Computed values

- Zn2Pd6B (Fm-3m): mBEEF ΔHf -0.44 eV/atom
- Ca-Sc-Pt compound CaSc₂Pt₃ (P4/mmm): N12 cell volume per atom 18.5 Å³ per atom
- In₂AlP₂As (Cm): hybrid DFT (HSE06) calculated energy band gap 1.70 eV
- SnMn3STe3 (P3m1): SevenNet-l3i5 (machine-learned potential) (remark: without LO-TO splitting) top zone-centre optical mode 255 cm^-1
- Nb-Co-Pt-Al compound Nb₄CoPtAl₆ (P3̄m1), (0001)-plane biaxial strain: -2.4%, cell clamped out of plane: DFT (PBEsol) DOS within ~0.4 eV of EF 0.550 states/eV per atom, strain energy per atom 23.73 meV atom⁻¹, ⟨σ∥⟩ (tension positive) -10.88 GPa
- hafnium telluride (Hf₅Te₄) (I4/m): SCAN calculated energy band gap 0.00 eV
- Li3Tl (Fm-3m): WC single-crystal elastic constant C44 30.67 GPa, ν (Hill average) 0.247
- C₁₈H₁₆O₄S₂ (P2₁/c): HSE06+D3 calculated energy band gap 3.54 eV
- Pt-Ag compound PtAg₅ (P6̄2m): DFT (r2SCAN) ΔHf -0.01 eV/atom
- lithium calcium hydride (LiCaH₃) (Pm3̄m): SCAN ΔHf -0.56 eV/atom
- manganese nickel tungsten oxide (Mn₂NiWO₆) (R3): PBE+U largest on-site spin moment 4.600 Bohr magnetons
- Ba3Mn2FeO9 (P3m1), -1.5% biaxial strain in the (0001) plane: DFT (PBEsol) magnetic moment 0.27 μ_B/atom
- C6H10Cl4N4Pt (P-1), at 2 GPa: optB88-vdW (remark: doubtful) direction-averaged hole mass mh (harmonic mean) 3.888 m_e
- Ca₃GeO₅ (P4̄3m), in the Sr₃GeO₅ lattice: rSCAN (remark: doubtful) direction-averaged hole mass mh (harmonic mean) 2.665 m_e
- tungsten tin selenide (W₃SnSe₈) (P6̄m2): HSE06+D3(BJ) DOS within ~0.4 eV of EF 0.125 states/eV per atom
- RbAgSiCl₆ (P312): DFT-LDA (remark: without LO-TO splitting) top zone-centre optical mode 422 cm^-1
- AsF₃ (P6₃), under an applied pressure of 4 GPa: r²SCAN+D3(BJ) calculated energy band gap 5.70 eV
- ordered Hg₀.₆Cd₀.₄S (R3̄m): DFT (r2SCAN) (remark: doubtful) DOS within ~0.2 eV of EF 0.311 states/eV per atom
- platinum vanadium molybdenum sulfide (PtVMoS₆) (Cm), under an applied pressure of 2 GPa: mBEEF DOS within ~0.2 eV of EF 0.333 states/eV per atom
- Ge₂Si₂C (Imm2), (100) plane strained biaxially by -3.6%: TM DOS within ~0.2 eV of EF 0.077 states/eV per atom
- Mn-Ni-Zn compound MnNi₆Zn (P6̄m2), [11̄00] axis strained uniaxially by -1.2%: MACE-MPA-0 (machine-learned potential) strain energy per atom 0.931 meV atom⁻¹, uniaxial stress (tension positive) -2.176 GPa
- sodium bismuth sulfide (NaBiS₂) (R3m): DFT (PBEsol) electron band mass 0.22 m_e
- CuAu-I-type MnPd: DFT (r2SCAN) magnetic moment 0.00 μ_B/atom
- In₇P₂AsSb₄ (R3m): DFT (r2SCAN) density 5.380 g/cm^3, mean nearest-neighbour (NN) spacing 2.678 Å, cell length a 4.462 Å, c-axis length 76.66 Å, average distance from the In site to its 4 nearest neighbors 2.737 Å
- LiICl2 (P63/mmc): SOGGA11 direction-averaged hole mass mh (harmonic mean) 2.260 m_e
- Gd3HfO (P-4m2): DFT (r2SCAN) polycrystalline transverse sound velocity 2.115 km s⁻¹, Debye temperature from elastic constants 244.5 K
- indium nickel fluoride (InNiF₆) (R3̄), ISPIN = 1: DFT-LDA DOS within ~0.4 eV of EF 0.569 states/eV per atom
- PtNi2CuTi4 (P4mm): hybrid DFT (HSE06) calculated energy band gap 0.00 eV
- In12C2P3N (P1): DFT (PBEsol) cell volume per atom 20.1 Å³ per atom
- LiAg₂PCl₆ (R3): DFT (PBEsol) cell volume per atom 32.2 Å³ per atom
- YCuF6 (R-3m): DFT (PBEsol) ΔHf -2.58 eV/atom
- In (Fm3̄m): M06-SX (remark: doubtful: it includes the strain energy of another functional's geometry) total energy with respect to the I4/mmm structure -28.87 meV atom⁻¹